{"formula": "face-centered cubic Pd", "case": "-3% biaxial strain in the (001) plane", "xc": "PET-OMat-S (machine-learned potential)", "energy difference ΔE with respect to the unstrained lattice [meV atom⁻¹]": 8.579, "average of the two in-plane principal stresses (tension taken as positive) [GPa]": -3.478}
{"formula": "TiSiC₂", "sg": "P-4m2", "case": "-3% biaxial strain in the (110) plane, other dimensions held", "xc": "DFT (PBE)", "energy difference ΔE with respect to the unstrained lattice [meV atom⁻¹]": 29.01, "average of the two in-plane principal stresses (tension taken as positive) [GPa]": -13.95}
{"formula": "gray antimony (Sb)", "case": "-1% biaxial strain in the (0001) plane", "xc": "SevenNet-0 (machine-learned potential)", "energy difference ΔE with respect to the unstrained lattice [meV atom⁻¹]": 1.202, "average of the two in-plane principal stresses (tension taken as positive) [GPa]": -0.614}
{"formula": "Si₂GeSn", "sg": "Pmm2", "case": "+2.25% biaxial strain in the (001) plane, other dimensions held", "xc": "rev-vdW-DF2", "energy difference ΔE with respect to the unstrained lattice [meV atom⁻¹]": 10.81, "average of the two in-plane principal stresses (tension taken as positive) [GPa]": 2.932}
{"formula": "MgZnO₂", "sg": "P4/mmm", "case": "+1.6% biaxial strain in the (110) plane", "xc": "WC", "energy difference ΔE with respect to the unstrained lattice [meV atom⁻¹]": 3.962, "average of the two in-plane principal stresses (tension taken as positive) [GPa]": 3.988}
{"formula": "2H-SiC", "sg": "P6₃mc", "case": "+3% biaxial strain in the (0001) plane, other dimensions held", "xc": "r²SCAN+D4", "energy difference ΔE with respect to the unstrained lattice [meV atom⁻¹]": 34.26, "average of the two in-plane principal stresses (tension taken as positive) [GPa]": 16.97}
{"formula": "ZB GaAs", "case": "+3% biaxial strain in the (111) plane, other dimensions held", "xc": "GFN1-xTB (tight binding)", "energy difference ΔE with respect to the unstrained lattice [meV atom⁻¹]": 16.95, "average of the two in-plane principal stresses (tension taken as positive) [GPa]": 3.491}
{"formula": "LiI", "sg": "Fm-3m", "case": "+1% uniaxial strain along [001]", "xc": "DFT (PBE)", "energy difference ΔE with respect to the unstrained lattice [meV atom⁻¹]": 0.230, "tension-positive uniaxial stress [GPa]": 0.264}
{"formula": "blue gold (AuIn₂)", "case": "-3% biaxial strain in the (001) plane", "xc": "r2SCAN meta-GGA", "remark": "doubtful", "energy difference ΔE with respect to the unstrained lattice [meV atom⁻¹]": 10.19}
{"formula": "zinc-blende ZnSe", "sg": "F-43m", "case": "-2.4% biaxial strain in the (001) plane, other dimensions held", "xc": "SevenNet-0 (machine-learned potential)", "energy difference ΔE with respect to the unstrained lattice [meV atom⁻¹]": 11.35, "average of the two in-plane principal stresses (tension taken as positive) [GPa]": -3.379}
{"formula": "MgZn₂O₃", "sg": "I-4m2", "case": "-1% biaxial strain in the (100) plane", "xc": "PET-MAD-S 1.6 (machine-learned potential)", "energy difference ΔE with respect to the unstrained lattice [meV atom⁻¹]": 1.719, "average of the two in-plane principal stresses (tension taken as positive) [GPa]": -2.280}
{"formula": "NaAlSi", "sg": "P4/nmm", "case": "-2% biaxial strain in the (001) plane", "xc": "SevenNet-0 (machine-learned potential)", "energy difference ΔE with respect to the unstrained lattice [meV atom⁻¹]": 3.482, "average of the two in-plane principal stresses (tension taken as positive) [GPa]": -1.354}
{"formula": "delafossite AgInO₂", "case": "+4.5% biaxial strain in the (0001) plane, other dimensions held", "xc": "DFT (PBEsol)", "energy difference ΔE with respect to the unstrained lattice [meV atom⁻¹]": 38.78, "average of the two in-plane principal stresses (tension taken as positive) [GPa]": 9.078}
{"formula": "ZnO", "sg": "F-43m", "case": "-3% uniaxial strain along [111]", "xc": "Tersoff (force field)", "energy difference ΔE with respect to the unstrained lattice [meV atom⁻¹]": 4.947, "tension-positive uniaxial stress [GPa]": -4.410}
{"formula": "zinc-blende GaP", "case": "-3% biaxial strain in the (111) plane, other dimensions held", "xc": "MACE-MPA-0 (machine-learned potential)", "energy difference ΔE with respect to the unstrained lattice [meV atom⁻¹]": 23.53, "average of the two in-plane principal stresses (tension taken as positive) [GPa]": -6.363}
{"formula": "Mg₃ZnO₄", "sg": "Pm-3m", "case": "-3% biaxial strain in the (001) plane, other dimensions held", "xc": "DFT (PBE)", "energy difference ΔE with respect to the unstrained lattice [meV atom⁻¹]": 23.01, "average of the two in-plane principal stresses (tension taken as positive) [GPa]": -13.33}
{"formula": "hexagonal MgB₂", "case": "-0.8% uniaxial strain along [0001]", "xc": "CHGNet 0.3.0 (machine-learned potential)", "energy difference ΔE with respect to the unstrained lattice [meV atom⁻¹]": 0.460, "tension-positive uniaxial stress [GPa]": -1.215}
{"formula": "zinc-blende ZnS", "sg": "F-43m", "case": "-1.5% uniaxial strain along [111]", "xc": "PBE+D3", "energy difference ΔE with respect to the unstrained lattice [meV atom⁻¹]": 1.557, "tension-positive uniaxial stress [GPa]": -1.617}
{"formula": "SrGaGeH", "sg": "P3m1", "case": "+3% biaxial strain in the (0001) plane, other dimensions held", "xc": "MS2", "energy difference ΔE with respect to the unstrained lattice [meV atom⁻¹]": 15.74, "average of the two in-plane principal stresses (tension taken as positive) [GPa]": 4.443}
{"formula": "L10 TiAl", "case": "-3% biaxial strain in the (001) plane", "xc": "optB88-vdW", "remark": "doubtful", "energy difference ΔE with respect to the unstrained lattice [meV atom⁻¹]": 15.34}
{"formula": "GaAlN₂", "sg": "P3m1", "case": "-1% biaxial strain in the (11-20) plane", "xc": "SevenNet-0 (machine-learned potential)", "energy difference ΔE with respect to the unstrained lattice [meV atom⁻¹]": 2.404, "average of the two in-plane principal stresses (tension taken as positive) [GPa]": -3.452}
{"formula": "graphite (C)", "sg": "P6₃/mmc", "case": "+0.5% biaxial strain in the (0001) plane", "xc": "GFN1-xTB (tight binding)", "energy difference ΔE with respect to the unstrained lattice [meV atom⁻¹]": 1.974, "average of the two in-plane principal stresses (tension taken as positive) [GPa]": 7.311}
{"formula": "PtS", "sg": "P4₂/mmc", "case": "+1% uniaxial strain along [001]", "xc": "DFT (PBE)", "energy difference ΔE with respect to the unstrained lattice [meV atom⁻¹]": 1.006, "tension-positive uniaxial stress [GPa]": 1.675}
{"formula": "zinc-blende CdS", "case": "+1.5% biaxial strain in the (001) plane", "xc": "Stillinger-Weber (force field)", "energy difference ΔE with respect to the unstrained lattice [meV atom⁻¹]": 4.038, "average of the two in-plane principal stresses (tension taken as positive) [GPa]": 1.702}